Simulation summary

copper mercury arsenide (CuHg4As3) (P-6m2)
functional: AM05
density of states within about 0.2 eV of the Fermi energy: 0.350 states/eV per atom

ZrNiGe2 (Pmn21)
functional: rSCAN
density of states within about 0.2 eV of the Fermi energy: 0.394 states/eV per atom

niobium molybdenum selenide (NbMoSe4) (P-6m2), under biaxial strain of -2.4% in the (0001) plane
functional: r²SCAN+rVV10
density of states within about 0.2 eV of the Fermi energy: 0.447 states/eV per atom

niobium nitride (NbN) (P6_3mc)
functional: LDA (VWN)
density of states within about 0.2 eV of the Fermi energy: 0.297 states/eV per atom
mean carrier speed at the Fermi energy: 3.263 10⁵ m/s

silver lead hafnium oxide (Ag2PbHfO4) (P-3m1)
functional: GGA-PBEsol
density of states within about 0.2 eV of the Fermi energy: 0.402 states/eV per atom

AsNSb2 (P-4m2)
functional: PW91
density of states within about 0.2 eV of the Fermi energy: 0.262 states/eV per atom
mean carrier speed at the Fermi energy: 4.481 10⁵ m/s

vanadium sulfide (V2S5) (I4/mmm)
functional: GGA-PBEsol
density of states within about 0.2 eV of the Fermi energy: 0.670 states/eV per atom

antiperovskite CNi3Zn, under biaxial strain of +3% in the (001) plane
functional: LDA (VWN)
density of states within about 0.2 eV of the Fermi energy: 0.831 states/eV per atom

WSiC2 (P3m1)
functional: AM05
density of states within about 0.2 eV of the Fermi energy: 0.387 states/eV per atom

ordered Ta0.5Nb0.5N (P-6m2)
functional: revTPSS
density of states within about 0.2 eV of the Fermi energy: 0.180 states/eV per atom
mean carrier speed at the Fermi energy: 4.600 10⁵ m/s

NiWMo2 intermetallic (Cmm2), +1.6% strain along [100], no Poisson relaxation
functional: GGA-PBE
density of states within about 0.2 eV of the Fermi energy: 0.800 states/eV per atom
mean carrier speed at the Fermi energy: 4.514 10⁵ m/s
E(ε) − E(0): 4.277 meV/atom
σ (uniaxial, tension positive): 5.575 GPa

YReFe2Si2 (Cmmm)
functional: WC
density of states within about 0.2 eV of the Fermi energy: 0.827 states/eV per atom
spin polarization near the Fermi level: -30.22 %
highest spin moment of any atom: 1.602 Bohr magnetons

GaAlTe3 (C2/m)
functional: r²SCAN
remark: doubtful
density of states within about 0.2 eV of the Fermi energy: 0.039 states/eV per atom

BrMgN3Zr2 (P4/mmm), in the MgZr2N3I lattice
functional: optB86b-vdW
density of states within about 0.2 eV of the Fermi energy: 0.256 states/eV per atom

TiNbGe4 (F222), -4.5% biaxial strain in the (001) plane
functional: GGA-PBEsol
density of states within about 0.2 eV of the Fermi energy: 0.343 states/eV per atom
E(ε) − E(0): 59.85 meV/atom
mean in-plane stress (negative in compression): -13.93 GPa

GeNi3Si3V (Pm)
functional: LAK
density of states within about 0.2 eV of the Fermi energy: 0.464 states/eV per atom

AuIn2 (Fm-3m)
functional: SCAN
density of states within about 0.2 eV of the Fermi energy: 0.293 states/eV per atom
mean carrier speed at the Fermi energy: 12.59 10⁵ m/s

PtZnAl4 intermetallic (I422)
functional: GGA-PBE
density of states within about 0.2 eV of the Fermi energy: 0.349 states/eV per atom

AlBAsSb (R3m), -0.75% biaxial strain in the (0001) plane
functional: GGA-PBE
density of states within about 0.2 eV of the Fermi energy: 0.214 states/eV per atom
mean carrier speed at the Fermi energy: 4.097 10⁵ m/s
E(ε) − E(0): 0.670 meV/atom
mean in-plane stress (negative in compression): -0.628 GPa

hafnium vanadium nitride (HfVN2) (P-6m2), ε_biax = +2.4% in the (0001) plane, all other strains zero
functional: LDA
density of states within about 0.2 eV of the Fermi energy: 0.521 states/eV per atom
mean carrier speed at the Fermi energy: 3.138 10⁵ m/s
E(ε) − E(0): 23.91 meV/atom
mean in-plane stress (negative in compression): 15.56 GPa

LaPt intermetallic (Cmcm), in the ZrPt lattice
functional: r²SCAN+rVV10
density of states within about 0.2 eV of the Fermi energy: 0.533 states/eV per atom
mean carrier speed at the Fermi energy: 6.624 10⁵ m/s

SrHfNi2Ga2 intermetallic (Imm2), at 0.5 GPa
functional: GGA-PBE
density of states within about 0.2 eV of the Fermi energy: 0.688 states/eV per atom

thallium gold selenide (TlAuSe) (P4/mmm), at 15 GPa
functional: PBE+SOC
density of states within about 0.2 eV of the Fermi energy: 0.373 states/eV per atom

MnFeCo2 intermetallic (P2/m)
functional: GGA-PBE
remark: doubtful
density of states within about 0.2 eV of the Fermi energy: 1.006 states/eV per atom